Computed values

cubic Y2O3 (Ia-3), Al on Y's site, charge +1, spin 1/2, on the Y site with 6 O at a mean 2.28 Å, about C1 symmetry, nucleus: O with 1 Al at 1.88 Å and 3 Y at 2.40 to 2.54 Å, 2.96 Å from the atom with the most spin by HSE06 -> net p spin on the atom (in its PAW sphere) 0.029 electrons
HfZrO4 (Pc), Al on Zr's site next to N on O's site, polar orthorhombic phase, Hf and Zr in alternate (001) planes, charge -1, spin 1/2, on the O site with 1 Hf and 2 Zr at a mean 2.11 Å, about C1 symmetry, nucleus: N with 1 Al at 1.97 Å, 1 Hf at 2.22 Å and 1 Zr at 2.25 Å, part of the defect and with the most spin by HSE06 -> net p spin on the atom (in its PAW sphere) 0.537 electrons
m-hafnium oxide, Mg on the Hf site complexed with Zr on the Hf site, charge -1, spin 1/2, about C1 symmetry, nucleus: O with 2 Hf at 2.16 to 2.23 Å and 1 Mg at 2.17 Å, with the most spin by HSE06 (remark: this charge is never the stable one) -> net p spin on the atom (in its PAW sphere) 0.684 electrons
β-Ga2O3 (C2/m), Ca on Ga's site next to Fe on Ga's site, charge -1, spin 5/2, on the Ga site with 6 O at a mean 2.00 Å and the Ga site with 6 O at a mean 2.00 Å, about C1 symmetry, nucleus: O with 2 Ga at 1.83 to 1.97 Å, 1 Fe at 2.07 Å and 1 Ca at 2.31 Å, 2.07 Å from the atom with the most spin by HSE06 -> net p spin on the atom (in its PAW sphere) 0.068 electrons
rutile titanium dioxide (P4_2/mnm, No. 136), Pd on the Ti site, charge -2, spin 1, about D2h symmetry, nucleus: O with 2 Ti at 1.86 Å and 1 Pd at 2.16 Å, 2.16 Å from the atom with the most spin, mean of 4 alike by HSE06 -> net p spin on the atom (in its PAW sphere) 0.066 electrons
zircon-type hafnium silicate, P on the Si site complexed with a Hf vacancy, charge 0, spin 1/2, about C1 symmetry, nucleus: O with 1 Si at 1.63 Å and 2 Hf at 2.11 to 2.26 Å, 2.85 Å from the atom with the most spin by HSE06 (remark: this charge is never the stable one) -> net p spin on the atom (in its PAW sphere) 0.013 electrons
quartz-type germanium dioxide, F on the O site complexed with Y on the Ge site, charge -1, spin 1/2, about C1 symmetry, nucleus: O with 2 Ge at 1.74 to 1.77 Å, 1.77 Å from the atom with the most spin by HSE06 (remark: this charge is never the stable one) -> net p spin on the atom (in its PAW sphere) 0.051 electrons
α-Al2O3 (R-3c), C on O's site next to Si on Al's site, charge +2, spin 1/2, about C1 symmetry, nucleus: O with 4 Al at 1.86 to 2.12 Å, 2.53 Å from the atom with the most spin by HSE06 -> net p spin on the atom (in its PAW sphere) 0.042 electrons
BN (boron nitride) (F-43m, No. 216), Cr on the B site, charge -1, spin 2, about Cs symmetry, nucleus: N with 3 B at 1.50 to 1.51 Å and 1 Cr at 1.84 Å, 1.84 Å from the atom with the most spin by HSE06 -> net p spin on the atom (in its PAW sphere) -0.024 electrons
wurtzite aluminum nitride, Si on the Al site complexed with an Al vacancy, charge +1, spin 3/2, about C1 symmetry, nucleus: N with 3 Al at 1.87 to 1.89 Å, with the most spin by HSE06 (remark: the ground state is unsure) -> net p spin on the atom (in its PAW sphere) 0.522 electrons
zircon (ZrSiO4), La on the Zr site complexed with La on the Zr site, charge +2, spin 2, about C2 symmetry, nucleus: O with 1 Si at 1.67 Å and 2 Zr at 2.24 to 2.32 Å, 5.67 Å from the atom with the most spin, mean of 2 alike by HSE06 (remark: the defect's images may have set the spin's place) -> net p spin on the atom (in its PAW sphere) 0.350 electrons
periclase (magnesium oxide), Al on the Mg site complexed with B on the Mg site, charge +1, spin 1/2, about Cs symmetry, nucleus: O with 1 B at 1.53 Å and 5 Mg at 2.09 to 2.39 Å, 1.53 Å from the atom with the most spin, mean of 2 alike by HSE06 -> net p spin on the atom (in its PAW sphere) 0.021 electrons
wurtzite ZnO (P63mc), Ag on Zn's site next to interstitial Li, charge +1, spin 1/2, about Cs symmetry, nucleus: O with 3 Zn at 1.96 to 2.03 Å and 1 Ag at 2.04 Å, 2.04 Å from the atom with the most spin by HSE06 -> net p spin on the atom (in its PAW sphere) 0.141 electrons
rutile tin dioxide (P4_2/mnm, No. 136), Al on the Sn site complexed with In on the Sn site, charge -1, spin 1/2, about Cs symmetry, nucleus: O with 1 Al at 2.06 Å, 1 Sn at 2.18 Å and 1 In at 2.31 Å, with the most spin by HSE06 -> net p spin on the atom (in its PAW sphere) 0.713 electrons
bixbyite In2O3 (Ia-3), N on O's site next to Zn on In's site, charge +3, spin 1/2, on the In site with 6 O at a mean 2.19 Å, about C1 symmetry, nucleus: N with 2 O at 1.33 Å and 1 Zn at 1.93 Å, part of the defect and with the most spin by HSE06 -> net p spin on the atom (in its PAW sphere) 0.430 electrons
Si2N2O (Cmc21), Al on Si's site next to P on Si's site, charge -1, spin 1/2, about C1 symmetry, nucleus: N with 1 P at 1.71 Å and 2 Si at 1.73 to 1.74 Å, 1.71 Å from the atom with the most spin by HSE06 (remark: this charge is never the stable one) -> net p spin on the atom (in its PAW sphere) 0.013 electrons